| Crystal | System | Functional | Remark | Result |
|---|---|---|---|---|
| tetragonal (P42/nmc) ZrO2 with Gd on 6.25% of the cation sites and compensating vacancies on 1.56% of the O sites | clamped to the polar phase's (001) plane at +2% biaxial strain, in its own lowest orientation, one quasi-random Zr30Gd2O63 cell | r²SCAN+rVV10 | the tetragonal cell is distorted, and is tetragonal only on average | effective coordination number of Gd 7.6; mean Gd bond length 2.365 Å; effective coordination number of Zr 6.1; mean Zr bond length 2.133 Å; effective coordination number of O 3.1; mean O bond length 2.143 Å |
| antipolar Pbca phase of Hf0.5Zr0.5O2 with Gd substituted on 6.25% of the cation sites and 1.56% of the O sites vacant for charge compensation | -1% biaxial strain relative to the polar phase's (001) plane, lowest-energy orientation for this phase, one Hf15Zr15Gd2O63 SQS cell | r²SCAN+rVV10 | - | effective coordination number of Gd 6.4; mean Gd bond length 2.286 Å; effective coordination number of Hf 6.8; mean Hf bond length 2.128 Å; effective coordination number of Zr 6.7; mean Zr bond length 2.140 Å |
| polar o-HfO2 with 6.25% of the cations replaced by Gd and 1.56% of the O sites left vacant as compensation | (001) film, equibiaxial strain +1%, one SQS realization, cell contents Hf30Gd2O63 | r²SCAN+rVV10 | - | effective coordination number of Gd 6.4; mean Gd bond length 2.299 Å; effective coordination number of Hf 6.6; mean Hf bond length 2.136 Å; effective coordination number of O 3.4; mean O bond length 2.141 Å |